Simulation summary

Y3Pt4Ge13 [R3c]
functional: DFT (r2SCAN)
zz component of the Y electric-field-gradient tensor in its principal axis system: 5.27 ×10²¹ V/m²
ηQ(Y): 0.18

Sr2LuOsO6 [P21/c]
functional: DFT (r2SCAN)
VB1–VB2 splitting in the spin channel of the VBM: 0.16 eV

Y2IrPt3Ga4 [P-4m2]
functional: DFT (r2SCAN)
modulus of rigidity (G): 31.5 GPa
modulus of elasticity in tension: 88.1 GPa
Poisson's ratio (μ): 0.40
density: 11.3 g/cm^3
hydrostatic bulk modulus: 147 GPa
universal anisotropy index A^U: 1.4

BaAu2Al3 [Cmcm]
functional: DFT (r2SCAN)
Fermi-level DOS projected onto Ba 5d orbitals (per eV per Ba atom): 0.38
Fermi-level DOS projected onto Au 5d orbitals (per eV per Au atom): 0.054
Fermi-level DOS projected onto Al 3p orbitals (per eV per Al atom): 0.20

Sr2NiPt4Sn3 [P-4m2]
functional: DFT (r2SCAN)
mean Bader charge on strontium atoms: 1.45 e
mean Bader charge on nickel atoms: 0.16 e
mean Bader charge on platinum atoms: -1.18 e
mean Bader charge on tin atoms: 0.56 e

Pd3Cu2Sn [Cmmm]
functional: DFT (r2SCAN)
color coordinate L*: 81
CIELAB a* (+ red, − green): -1
CIELAB b*: 7
CIE 1976 a,b chroma: 7

Sc6Mo7 [R-3m]
functional: DFT (r2SCAN)
Sc 3d electron count per atom (filled states): 1.7
mean energy of the filled scandium 3d states measured from the Fermi level: -1.13 eV
Mo 4d electron count per atom (filled states): 5.4
mean energy of the filled molybdenum 4d states measured from the Fermi level: -1.89 eV

SrBiO3 [R-3c]
functional: DFT (r2SCAN)
zz component of the Sr electric-field-gradient tensor in its principal axis system: 8.14 ×10²¹ V/m²
ηQ(Sr): 0.00
Sr quadrupolar coupling constant CQ (absolute value): 60.0 MHz
highest nuclear quadrupole resonance frequency of strontium: 10.0 MHz
zz component of the Bi electric-field-gradient tensor in its principal axis system: 3.29 ×10²¹ V/m²
ηQ(Bi): 0.00